## Sc3Au2Al4 in C2/m
HSE06 results
formation energy: -0.70 eV per atom

## Sn2SSe3 in Cm, Cm order with 46% unlike pairs
optB88-vdW results
remark: doubtful: it includes the strain energy of another functional's geometry
formation energy: -0.23 eV per atom

## Sr4Ru2CoNiSi4 in Aem2
HSE06 results
remark: doubtful: it includes the strain energy of another functional's geometry
formation energy: -0.52 eV per atom

## NbSi3C4 in R3m
LDA results
remark: doubtful: it includes the strain energy of another functional's geometry
formation energy: -0.04 eV per atom

## W2As3 in C2/m
r²SCAN results
formation energy: -0.10 eV per atom

## SrMnZnP in P4/nmm
r²SCAN results
remark: doubtful: it includes the strain energy of another functional's geometry
formation energy: -0.54 eV per atom

## LaNiNb2O7F in P4/mmm
PBEsol results
formation energy: -2.53 eV per atom

## Ti4CN in I-4m2
MACE-MPA-0 (machine-learned potential) results
formation energy: -0.99 eV per atom